Simulation summary

formula & symmetry & system & theory & remark & result \\
\hline
ThFe2B2 & #70 & - & r2SCAN & - & mass density 9.54 g/cm³; E_compound − E_competing phases 80 meV/atom; E_coh 5.79 eV atom⁻¹; density of states at the Fermi energy 0.35 per eV per atom \\
Ni2Pd6H & #225 & - & r2SCAN & - & magnetization M 0.4 μB/atom \\
MoSe4 & #4 & - & r2SCAN+rVV10 & - & magnetization M 0.0 μB/atom \\
RhSCl & #216 & - & HSE06 & - & calculated energy band gap 2.2 eV \\
Y2Cr2S5 & #29 & - & r2SCAN+rVV10 & - & calculated minimum direct band gap 0.28 eV \\
LaAg2InO4 & #2 & no spin & r2SCAN & - & atomic volume 16 Å3/atom \\
Pt2ZrSe4 & #194 & - & r2SCAN+rVV10 & - & magnetization M 0.0 μB/atom \\
BaCo2NbN3 & #26 & - & r2SCAN & the magnetic order is undecided & maximum magnetic moment on an individual atom 2.10 Bohr magnetons; saturation magnetization 0.36 T; absolute spin polarisation at the Fermi level 0.00 %; energy advantage of parallel spin alignment over the best alternative arrangement -17 meV per magnetic atom \\
HfGeF8 & #180 & - & r2SCAN+rVV10 & - & atomic volume 14 Å3/atom \\
GaMoO4 & C2/m & - & HSE06 & - & calculated energy band gap 1.9 eV \\
Sc4Co3NiIn2 & #38 & - & r2SCAN & the magnetic order is undecided & magnetization M 0.0 μB/atom \\
MgB2O4 & C2/c & - & AFQMC on cohesion (against r2SCAN) & - & auxiliary-field quantum Monte Carlo correction to the cohesive energy -0.05 eV atom⁻¹ \\
Gd2MoO5 & #194 & - & r2SCAN & - & mass density 8.02 g/cm³; E_compound − E_competing phases 266 meV/atom; E_coh 6.41 eV atom⁻¹ \\
Ta3Ir3Bi2 & #38 & - & r2SCAN+rVV10 & - & atomic volume 21 Å3/atom \\
Ag2ZnSb & P4/nmm & - & r2SCAN+rVV10 & - & atomic volume 19 Å3/atom \\
SrHfSnS5 & P212121 & - & r2SCAN & - & mass density 4.43 g/cm³; E_compound − E_competing phases 53 meV/atom; E_coh 4.72 eV atom⁻¹ \\
AcFe5P3 & Cmcm & - & r2SCAN & - & magnetization M 1.4 μB/atom \\
Ti5Si4 & #62 & - & PBEsol+DMFT at 600 K with a fixed double counting & - & percentage of magnetic-ion-derived states at the poorer edge of the DMFT gap E_g, reported as 0 if E_g is zero or set by a wide band 0.00 % \\
Pr2ZnIn & #225 & - & r2SCAN & 4f levels left out & calculated energy band gap 0.0 eV \\
CoAl2S4 & #82 & - & r2SCAN+rVV10 & - & maximum magnetic moment on an individual atom 2.36 Bohr magnetons; saturation magnetization 0.00 T; energy advantage of parallel spin alignment over the best alternative arrangement -7.6 meV per magnetic atom \\
Co3RhBi4 & #164 & - & r2SCAN+rVV10 & - & calculated energy band gap 0.0 eV \\
ZnScO & #147 & - & r2SCAN & - & mass density 5.06 g/cm³; E_compound − E_competing phases 128 meV/atom; E_coh 4.95 eV atom⁻¹; density of states at the Fermi energy 0.29 per eV per atom \\
Bi2Pd4Se7 & #12 & no spin & r2SCAN+rVV10 & - & mass density 6.85 g/cm³; E_coh 3.47 eV atom⁻¹; density of states at the Fermi energy 0.045 per eV per atom \\
SrScZrAs3 & #11 & - & r2SCAN & - & E_compound − E_competing phases 27 meV/atom; density of states at the Fermi energy 0.14 per eV per atom \\
Sc2WCoOs4B2 & #127 & - & r2SCAN & - & mass density 14.09 g/cm³; E_compound − E_competing phases -17 meV/atom; E_coh 7.05 eV atom⁻¹; density of states at the Fermi energy 0.41 per eV per atom \\
Al3C2N & P63/mmc & - & r2SCAN & - & atomic volume 11 Å3/atom \\
Mg14AlCr3O6(CO3)14 & #146 & - & r2SCAN & the magnetic order is undecided & maximum magnetic moment on an individual atom 2.32 Bohr magnetons; energy advantage of parallel spin alignment over the best alternative arrangement -29 meV per magnetic atom \\
YRhGaSb3 & #156 & - & r2SCAN+rVV10 & - & atomic volume 24 Å3/atom \\
Hf7Co6Cu2Sb8 & Imm2 & - & r2SCAN & - & mass density 10.23 g/cm³; E_compound − E_competing phases 43 meV/atom; E_coh 4.97 eV atom⁻¹ \\
KAgMnTe2 & #129 & (1 0 3) face & r2SCAN+rVV10 & - & vacuum work function 3.9 eV \\
ZnBe2Si3N6 & #8 & - & r2SCAN, at 300 K with vibrations & - & r2SCAN volume at 300 K including vibrational effects 9.12 Å3/atom \\
ZrAsF & #129 & - & r2SCAN+rVV10 & - & mass density 5.22 g/cm³; E_compound − E_competing phases 286 meV/atom; E_coh 5.43 eV atom⁻¹; density of states at the Fermi energy 0.05 per eV per atom \\